We ran LAK on a (11-20)-oriented surface of hexagonal cadmium sulfide (4.1 Å film) (remark: doubtful: it includes the strain energy of another functional's geometry) and found that its surface energy per unit area is 0.4 J/m^2.

We ran DFT-LDA on a (001)-oriented surface of wolframite-type nickel tungstate (4.9 Å film) and found that its surface energy per unit area is 1.4 J/m^2.

When a (110)-oriented surface of beta-manganese pyrovanadate (5.1 Å film) is calculated with GGA-PBE, the surface energy per unit area is 0.4 J/m^2.

We ran MACE-MPA-0 (machine-learned potential) on the (010) surface of PtNiGe2 (space group Pmc21) (11.9 Å film) and found that its surface energy per unit area is 1.3 J/m^2.

When a (11-20)-oriented surface of TiP-type zirconium monoarsenide (space group P6₃/mmc) (3.8 Å film) is calculated with r²SCAN (remark: doubtful: it includes the strain energy of another functional's geometry), the surface energy per unit area is 1.1 J/m^2.

When a (010)-oriented surface of aluminum tantalate (space group Pbcn) (16.9 Å film) is calculated with GGA-PBEsol, the surface energy per unit area is 1.4 J/m^2.

We ran PET-OMat-S (machine-learned potential) on a (110)-oriented surface of TiSiGe (space group F222) (4.3 Å film) and found that its surface energy per unit area is 1.7 J/m^2.

When the (0001) surface of hcp Ag (space group P63/mmc) (9.5 Å film) is calculated with GGA-PBE (remark: doubtful: it includes the strain energy of another functional's geometry), the surface energy per unit area is 0.7 J/m^2. Experimentally, Ag (Fm-3m) has a mean surface energy of 1.14 J/m² (crystal-vapour).

We ran GGA-PBE on a (111)-oriented surface of pyrite-type palladium diselenide (11.0 Å film) and found that its surface energy per unit area is 0.6 J/m^2.

When a (100)-oriented surface of YCuAs₂ (space group P4/nmm) (7.7 Å film) is calculated with DFT-LDA (remark: doubtful: it includes the strain energy of another functional's geometry), the surface energy per unit area is 1.3 J/m^2.

We ran PBE+D3(BJ) on the (11-20) surface of Si2CGe (space group R3m) (8.4 Å film) (remark: doubtful: it includes the strain energy of another functional's geometry) and found that its surface energy per unit area is 0.8 J/m^2.

When the (111) surface of YB6 (space group Pm-3m) (4.7 Å film) is calculated with r²SCAN, the surface energy per unit area is 1.6 J/m^2.

When the (11-20) surface of Ga3B2As4Sb (space group R3m) (7.7 Å film) is calculated with GGA-PBE, the surface energy per unit area is 0.2 J/m^2.

When the (100) surface of AlB2N2P (space group Imm2) (6.4 Å film) is calculated with GGA-PBEsol, the surface energy per unit area is 2.1 J/m^2.

We ran GGA-PBEsol on the (001) surface of Fe2CoPd (space group Cmcm) (4.0 Å film) and found that its surface energy per unit area is 2.1 J/m^2.

We ran rSCAN on a (0001)-oriented surface of hcp scandium (space group P6₃/mmc) (5.1 Å film) (remark: doubtful: it includes the strain energy of another functional's geometry) and found that its surface energy per unit area is 1.3 J/m^2.